When Li4ZnCl6 (Cc, monoclinic) is calculated with r2SCAN shifted to the HSE06 gap, the direct absorption edge (α = 1 μm⁻¹) is 6.52 eV, the calculated blueshift of the absorption onset from the bandgap is 0.02 eV, the direct absorption edge (α = 10 μm⁻¹) is 7.03 eV, the α_dir(589 nm) is 0.00 per μm and the limiting efficiency of a 0.5-micrometre-thick solar cell based on the direct absorption spectrum is 0.0 %.
We ran r2SCAN+U on YMnCrO6 (P-31c, trigonal) and found that its average partial charge on yttrium by Bader partitioning is 2.35 e, its average partial charge on manganese by Bader partitioning is 2.03 e, its average partial charge on chromium by Bader partitioning is 2.22 e and its average partial charge on oxygen by Bader partitioning is -1.10 e.